Within HSE06 on r2SCAN geometries, an O atom (bonded to 2 In and 1 Ga at 1.89 to 2.19 Å) in amorphous InGaZnO4 (cooled at 270 K/ps) (defect-free, quenched sample 4) (remark: such values missed their lab check; a learned potential made the glass) is found to have a ¹⁷O quadrupole coupling C_Q (eQV_zz/h) of 5.10 MHz.